La (I4/mmm)
functional: N12
computed electronic band gap: 0.00 eV
observed: La (fcc, Fm-3m): band gap 0 eV (a metal, no gap)

Sr2BaPBi (P4/mmm)
functional: M06-SX
remark: doubtful: the gap is so narrow that the bands may be crossed or inverted
computed electronic band gap: 0.13 eV

Ru3Cu2Co2 (C2/m)
functional: PBEsol
computed electronic band gap: 0.00 eV

ZnSnS (Cmcm), at 1 GPa
functional: OFR2
computed electronic band gap: 0.00 eV

C16H11IO (P1), at 1 GPa
functional: HSE06+D3(BJ)
computed electronic band gap: 2.79 eV

KS (P6_3/mmc), wurtzite-type initial configuration
functional: PBEsol
computed electronic band gap: 0.00 eV

FeMnPtPd2Ni3 (Pm), external pressure of 6 GPa
functional: HSE06
remark: doubtful: the cell isn't fully relaxed
computed electronic band gap: 0.00 eV

Sc3Cu2Cd (P4/mmm)
functional: HSE06
computed electronic band gap: 0.00 eV